DFT results

We ran hybrid DFT (HSE06) on In3B3AlAs7 (R3m, #160) (remark: doubtful: the k-mesh, or the interpolation on it, may be too coarse) and found that its calculated band gap is 0.00 eV.
When NiSn (P63/mmc) (-1.5% uniaxial strain along [0001]) is calculated with PBEsol+DMFT, the calculated band gap is 0.00 eV.
When InSnSb (P3m1) (on the lattice of AuSnSb) is calculated with HSEsol, the calculated band gap is 0.00 eV.
When NaEuS2 (R-3m) is calculated with hybrid DFT (HSE06) (remark: doubtful), the calculated band gap is 1.09 eV.
When NbWRu6Si4 (I4/mmm, #139) is calculated with hybrid DFT (HSE06), the calculated band gap is 0.00 eV.
When Mg2CuAgAl2 (C2/m, #12) is calculated with hybrid DFT (HSE06), the calculated band gap is 0.00 eV.
We ran hybrid DFT (HSE06) on VWSi2C4 (P3m1, #156) (at the lattice parameters of HfWSi2C4) and found that its calculated band gap is 0.00 eV.
We ran DFT-PBEsol on Sc4Rh4TeS3 (P-43m, #215) and found that its calculated band gap is 0.00 eV.
We ran HISS on GaB2P3 (P3m1, #156) and found that its calculated band gap is 1.00 eV.
We ran hybrid DFT (HSE06) on MgZn3S2Se2 (R3m) (+1% uniaxial strain along [0001], other dimensions held) and found that its calculated band gap is 2.58 eV.
In the lab, Bi2Te2Se (R-3m) shows a band gap of 0.3 eV (n-type). We ran GW (G0W0@r2SCAN) on tetradymite-type Bi2Te2Se (R-3m) (+3.6% shear strain between [11-20] and [1-100]) and found that its calculated band gap is 0.61 eV.
When MgZn2S2Te (P3m1, #156) (at the lattice parameters of CdZn2S2Te) is calculated with hybrid DFT (HSE06), the calculated band gap is 1.42 eV.
When BaPdBiO6 (P312, #149) (at the lattice parameters of BaPdSbO6) is calculated with hybrid DFT (HSE06), the calculated band gap is 0.00 eV.
When VMo2Mn (F-43m, #216) is calculated with hybrid DFT (HSE06), the calculated band gap is 0.00 eV.
When Al7N2P5 (R3m, #160) (at the lattice parameters of Ga7N2P5) is calculated with hybrid DFT (HSE06), the calculated band gap is 1.06 eV.
Experiment gives unstrained CoPt (phase not stated) a band gap of 0 eV (metallic, no gap). When L10 CoPt (under uniaxial strain of +2.4% in the [110] direction, other dimensions fixed) is calculated with BLYP, the calculated band gap is 0.00 eV.
We ran HISS on YCuIn (P-62m, #189) and found that its calculated band gap is 0.00 eV.
We ran DFT (LDA) on scheelite-type PbMoO4 and found that its calculated band gap is 2.36 eV.
We ran revTPSS on YAuAgMg (F-43m, #216) and found that its calculated band gap is 0.00 eV.
When LiMg2GaS4 (I-42m) is calculated with PBEsol+D3, the calculated band gap is 3.08 eV.
We ran r2SCAN+SOC on Zn7Rh2 (P-31m) and found that its calculated band gap is 0.00 eV.
We ran hybrid DFT (HSE06) on GaPTe3Se (P1, #1) and found that its calculated band gap is 1.15 eV.
When MnNi5 (Cmmm, #65) is calculated with HSEsol, the calculated band gap is 0.00 eV.
We ran HSEsol on Ba2AuCu (R3m, #160) (ε_[1-100] = +2.4%, uniaxial) and found that its calculated band gap is 0.00 eV.